Calculated properties

vacancy-compensated Ba-doped Hf₀.₅Zr₀.₅O₂ (monoclinic, P21/c) with 3.12% Ba on cation sites and 1.56% vacancies on O sites, lattice-matched to the polar phase's (111) plane under +2% biaxial strain, own minimum-energy orientation, cation disorder from a single Zr₁₆Hf₁₅BaO₆₃ SQS by HSE06 on r²SCAN+rVV10 geometries (remark: not checked against measurements) => film energy relative to the polar orthorhombic phase (Pca2_1) film -4.6 meV per formula unit
amorphous oxide of Ga and Zn in the atomic ratio 5:1, Ga atom (bonded to 4 O; 2.34 Å from the defect) at interstitial H (charge -1; as a hydroxyl; nearest metals Ga at 2.3 Å, Ga at 2.4 Å, Ga at 2.6 Å, Zn at 2.7 Å and Ga at 3.1 Å) by HSE06 on r²SCAN geometries (remark: such values missed their lab check; a learned potential made the glass; metals trap two of the electrons) => quadrupole interaction constant C_Q of the ⁷¹Ga nucleus 17.6 MHz
wurtzite ZnO in P63mc, S on O's site next to a vacancy of Zn, charge +1, spin 1/2, about C1 symmetry, nucleus: S with 1 O at 1.63 Å and 2 Zn at 2.42 to 2.69 Å, part of the defect and with the most spin by r²SCAN on HSE06 geometries (remark: the isotropic part lacks core polarization) => A_iso(³³S) 116 MHz, uniaxial hyperfine constant (A∥ − a)/2 of sulfur-33 47.0 MHz
baddeleyite-type HfO₂, W–Y complex (W_Hf–Y_Hf), charge state 0, total spin 1/2, approximate point group C1 by DD-PBE0 on HSE06 geometries => net unpaired spin on all hafnium atoms combined 0.03 electrons, net unpaired spin on all oxygen atoms combined 0.22 electrons, net unpaired spin on all tungsten atoms combined 0.75 electrons, net unpaired spin on all yttrium atoms combined 0.00 electrons
Mg/Nb co-doped tetragonal ZrO₂ (P42/nmc) with 6.25% Mg and 12.5% Nb on the cation sites, cell and ions relaxed to zero stress, single Zr₂₆Nb₄Mg₂O₆₄ SQS cell by PBEsol (remark: the same calculation in r2SCAN+rVV10 missed its lab check) => E − E_Pca2_1 22.1 meV per formula unit
the reaction Hf(N(CH3)2)CpN* → Hf(N(CH3)2)(Cp)* + N* on Hf/N-terminated HfN(100) by harmonic transition-state theory on r²SCAN+rVV10//rev-vdW-DF2 (remark: the same calculation in rev-vdW-DF2 missed its lab check on barriers) => log10 of the forward rate constant in s⁻¹ at 200 °C -15.0, log10 of the forward rate constant in s⁻¹ at 300 °C -10.1, log10 of the forward rate constant in s⁻¹ at 400 °C -6.7, 300 °C reverse rate constant per site at unit coverages, log10(k/s⁻¹) 9.0
clean β-Si₃N₄(0001) surface, N atom (bonded to 2 H and N, and to Si of the surface; donating 2 H bonds to N) of intact adsorbed N2H4, 0.67 nm⁻² coverage by HSE06 ΔSCF on r²SCAN+rVV10 geometries (remark: not checked against measurements; the surface is metastable, as it has a lower form) => N 1s binding energy shift relative to N bonded to 2 H and N in gas-phase N₂H₄ 0.91 eV
Co/Cu(111) (single Co adatom, 0.25 ML C) by PBEsol (remark: not checked against measurements; the adatom is metastable, as it's lower once it enters or rearranges the surface; functionals disagree on its spin; the added element's arrangement is assumed) => minimum activation energy for surface diffusion by hopping 2.282 eV
reactant complex of the gas-phase abstraction Ru(EtCp)(dmpd) + F → Ru(cyclo[C(CHCH3)CHCHCHCH])(dmpd) + HF, doublet; dmpd: 2,4-dimethylpentadienyl by ωB97M-V//ωB97X-D3(BJ) (remark: not checked against measurements) => enthalpy at 298 K with respect to the infinitely separated reactants -241.4 kJ mol⁻¹
(Ca, Zr) co-substituted perovskite BaTiO₃ (2 Ca on Ba sites and 2 Zr on Ti sites per 8 formula units), monoclinic Cm, one special quasirandom structure, stress-free, pseudocubic axes a ≤ b ≤ c by LDA (remark: not checked against measurements; the cell is polar, so this may be a frozen ferroelectric's response; includes local shifts around the defects) => ionic polarisation using formal charges 29.4 μC/cm²
4H-SiC in P63mc, B on Si's site next to Cl on C's site, 4H polytype, charge +1, spin 1/2, on the hexagonal site of C and the quasi-cubic site of Si, about C1 symmetry, nucleus: Cl with 3 Si at 2.20 to 2.48 Å and 1 B at 2.36 Å, part of the defect, 2.48 Å from the atom with the most spin by DD-PBE0 on HSE06 geometries (remark: the isotropic part lacks core polarization) => a_iso(³⁵Cl) 62.4 MHz, anisotropic HFCC b for ³⁵Cl (A∥ = a_iso + 2b) 1.68 MHz
Si(100)-(2×1), with one F on each dimer atom, etch step (*Si)2(*SiF)SiF + CF3(g) → (*Si)(*SiF)SiF(CF3) + *Si• (CF3• breaking the Si-Si back bond), 1.18 nm² cell by transition-state theory on RPBE//r²SCAN+rVV10 (remark: r2SCAN+rVV10 missed its lab check on barriers; a lower path may exist; for an etchant aimed at that atom, though a free one may go elsewhere; semilocal DFT tends to lower or remove radicals' barriers) => common logarithm of the rate in s⁻¹ per empty site for crossing the barrier from the gas at 1 Torr and 25 °C -15.6, common logarithm of the rate in s⁻¹ per empty site for crossing the barrier from the gas at 1 Torr and 250 °C -8.3, common logarithm of the rate in s⁻¹ per empty site for crossing the barrier from the gas at 1 Torr and 600 °C -4.2